DFT results

With r2SCAN, we obtain for Y3Ir9Sn3Si2 (P-62m) a D(EF) of 0.29 per eV per atom.